r²SCAN and r²SCAN+rVV10 predicts that Mg₂CaSbAs [P3m1] has an ε_inf of 8.40, an ionic dielectric constant of 6.08, a RI of 2.90, an optical birefringence of 0.065, a below-bandgap Fresnel reflectance of 0.237 and an α_e of 21.7 Å³ per formula unit.